First-principles data

r²SCAN+rVV10 shifted to the HSE06 gap predicts that B4H10 (P21/c) has a n (λ = 589 nm, E at 4° to c) of 1.61, a refractive index along the b axis at 589 nm of 1.66 and a refractive index at 589 nm nearly normal to the bc plane of 1.66.
r²SCAN shifted to the HSE06 gap gives BaCaSn2O6 (Pmc21) an index of refraction along a at a wavelength of 589 nm of 2.02, a refractive index along the b axis at 589 nm of 2.02 and a c-axis refractive index at 589 nm of 2.01.